Si(110) surface with all other sites capped by H, band of the Si-H stretch of SiH bonded to three Si (3 modes per cell) at the reacting site before the step SiHCl3(g) → SiCl3* + H* (at two bonded surface atoms (bare Si and bare Si)), lateral cell size 1.3 nm² | PBEsol | average length of the bonds undergoing the stretching vibration 1.510 Å
dissociative electron ionisation of isolated Sb(OH)2 (products: Sb(OH), OH⁺, 2 e⁻) | r²SCAN-D4//ωB97X-D3(BJ) (remark: not checked against measurements) | E_th (thermochemical, 0 K) 16.33 eV
CH3CH2CH3* on Si-terminated TaSi2(10-12) | optB88-vdW//rev-vdW-DF2 (remark: the same calculation in rev-vdW-DF2 missed its lab check) | adsorption energy (negative values indicate binding) -0.40 eV | E_form using CH4 gas and H2 gas as references 0.94 eV
hydroxylated α-Al2O3(0001) (15.3 bridging OH/nm²), Ta atom (bonded to 5 Cl, and to O of the surface) of intact adsorbed TaCl5, adsorbed at an areal density of 0.73/nm² | r²SCAN ΔSCF on r²SCAN+rVV10 geometries (remark: not checked against measurements; a bond of the surface opens; less sure for a transition metal in a compound) | initial-state contribution to the tantalum 4f7/2 chemical shift from tantalum with 5 bonded chlorine neighbours in TaCl5 vapour -1.40 eV
thermal RuSi ALD with RuCl4 in the first half-cycle and Si3H8 in the second on the Ru/Si-terminated RuSi(110) substrate (CsCl structure type), doses: 10 Pa for 2 s then 100 Pa for 10 s, with 5 s purges | a mean-field microkinetic model on optB88-vdW//rev-vdW-DF2 (worse than guessing on published processes) (remark: this model missed its lab check; growth from the precursor alone may be false; some by-products' volatility is assumed; unlimited, CVD-like growth from an endless supply of gas, off the film's composition; the amount may depend on the film's assumed reach) | net per-cycle Ru growth at 400 °C 38 atoms/nm² | net per-cycle Si growth at 400 °C 58 atoms/nm²
native copper oxide modeled as Cu2O(100) with 5.6 bridging OH nm⁻², reaction [C2H5O]* + HfCl4 → Cl* + [C2H5O]HfCl3 at a full inhibitor layer of ethanol (bound by EtOH + OH* → C2H5O* + H2O; 5.6 per nm²), less one molecule per cell,, 1.43 nm² supercell, gas pressure 10 Pa | transition-state theory on HSE06-D3(BJ)//r²SCAN+rVV10 (remark: not checked against measurements; from a constrained structure, not a true saddle; in the adsorbed product the ligand only bridges to the surface; other bonds change too; with estimated vibrations) | log10 of net reaction events per site per second at 150 °C, disregarding competing reactions 0.7 | log10 of net reaction events per site per second at 250 °C, disregarding competing reactions 0.6 | log10 of net reaction events per site per second at 350 °C, disregarding competing reactions 0.5
surface reaction AlH2F* → AlHF* + H* on the Al-terminated γ-TiAl(110) surface | rev-vdW-DF2 (remark: this method missed its lab check) | transition-state level on the energy profile, with the gas-phase reactant as zero -1.83 eV
initially bare bixbyite In2O3(111), after replacing 1.7 O per nm² by 2 Cl each, 1.78 nm² cell | r²SCAN+rVV10 | mean Bader charge per added chlorine atom bonded to 2 In -0.66 e | d_Cl-In (avg.), added Cl bound to 2 In 2.644 Å
bare Mo(110) versus amorphous HfO2 with 6.7 OH per nm², initial uptake of MoF6 with no inhibitor, precursor at 10 Pa | transition-state theory on rev-vdW-DF2//r²SCAN+rVV10 (no better than guessing on published processes) (remark: this method missed its lab check on sticking probabilities; first steps on ideal surfaces, not a film's selectivity; one patch of a glass that a learned potential made; this approach missed its lab check on selectivity; uptake on HfO2 may be too high; uptake on Mo(110) may be too high) | orders of magnitude by which uptake on Mo(110) is faster than on HfO2 at 250 °C 0.0 | orders of magnitude by which uptake on Mo(110) is faster than on HfO2 at 400 °C 0.0 | orders of magnitude by which uptake on Mo(110) is faster than on HfO2 at 550 °C 0.0
Al–O bond rupture by aqueous HCl attack on aluminum silicate modeled as the [Al(OH)3–OSi(OH)3]⁻ cluster, explicit solvation by 3 extra waters, 1 molar etchant in preassociated form, bond from metal to entering group formed first | ωB97M-V/SMD//B3LYP-D4 (remark: this method missed its lab check; the metal has fewer neighbors than in many solids, so may react far more easily than its film; the metal may hold too few waters; ωB97M-V's barriers on metals are below measured ones; forms with a further bridge, which can be much lower, were left out) | ΔG‡ at 25 °C (maximum rise in G from the reactants or any prior minimum) 52.1 kJ/mol | log10 of the per-bond transition state theory rate in s⁻¹ at 25 °C with 1 M preformed etchant complex 3.7
methylated amorphous SiO2 (a model of SiOCH), with 2.8 Si-CH3 and 1.4 OH per nm², 1,3-dimethylimidazol-2-ylidene adsorbed, 1.45 nm² cell | transition-state theory on r²SCAN+rVV10 (remark: not checked against measurements; one patch of a glass that a learned potential made; the slab may have a lower form) | molecular desorption activation energy from the local Arrhenius slope at 250 °C 1.12 eV | log₁₀ of the Arrhenius prefactor for desorption of the intact molecule, in s⁻¹, at 250 °C 17.2 | common logarithm of k_des in s⁻¹ for the molecularly adsorbed species leaving intact at 150 °C 3.9 | common logarithm of k_des in s⁻¹ for the molecularly adsorbed species leaving intact at 250 °C 6.4 | common logarithm of k_des in s⁻¹ for the molecularly adsorbed species leaving intact at 350 °C 8.1 | common logarithm of k_des in s⁻¹ for the molecularly adsorbed species leaving intact at 450 °C 9.4
zincblende aluminum arsenide [No. 216], Ta at an interstitial site | DD-RSH-CAM (remark: a lower state may be missing; this method missed its lab check) | highest stable charge state 2 e
gaseous SbI⁺, doublet, cation of: antimony monoiodide | ωB97X-D3(BJ) | charge on the Sb atom from Hirshfeld population analysis (HPA) 0.73 e | charge on the I atom from Hirshfeld population analysis (HPA) 0.27 e | Hirshfeld spin population on the Sb atom 0.86 | Hirshfeld spin population on the I atom 0.14
m-ZrO2 (P21/c) with 12.5 cat.% Ce clustered on adjacent cation sites, no applied stress or strain, modeled with a Zr28Ce4O64 cell | HSE06 (remark: not checked against measurements) | shortest edge length of the pseudo-cubic unit cell 5.206 Å | intermediate pseudocubic lattice constant 5.221 Å | longest pseudocubic axis 5.384 Å
surface reaction Al(CH3)Br_ads → AlBr_ads + CH3_ads over Mo(110) | harmonic transition-state theory on r²SCAN+rVV10//rev-vdW-DF2 (remark: the same calculation in rev-vdW-DF2 missed its lab check on barriers; a bond is so stretched that an adsorbate may be little more than its pieces; the barrier may be far too high, as the path may not begin at the reactant's lowest pose; no saddle, as the path falls straight to the products) | log₁₀ of the forward rate constant k_f (s⁻¹) at 200 °C 4.2 | log₁₀ of the forward rate constant k_f (s⁻¹) at 300 °C 5.5 | log₁₀ of the forward rate constant k_f (s⁻¹) at 400 °C 6.4
hydrogenated a-SiCN containing 39 atom % H (Si36N22C28H54 supercell), reaction Si-H + HBr → Si-Br + H2 of one molecule with one Si-H bond, for one reaction site picked to give a low-energy transition state, where H bonded to 1 Si is displaced from Si bonded to 1 H, 1 N and 2 C, breaking a 1.5 Å bond | transition-state theory on r²SCAN+rVV10 (remark: not checked against measurements; the glass is a bond-switching model; the highest of 2 saddles; no tunnelling or back reaction) | base-10 logarithm of the ZPE-inclusive rate prefactor in s⁻¹ at 25 °C 13.4 | intrinsic rate constant at 400 °C with the molecule in place at the bond (log10 of the value in s⁻¹) 8.3 | log10(r/s⁻¹) for the per-bond rate r at 400 °C and an equilibrium gas pressure of 1 bar 3.7 | base-10 logarithm of the ZPE-inclusive rate prefactor in s⁻¹ at 400 °C 13.5 | intrinsic rate constant at 900 °C with the molecule in place at the bond (log10 of the value in s⁻¹) 10.6 | log10(r/s⁻¹) for the per-bond rate r at 900 °C and an equilibrium gas pressure of 1 bar 5.1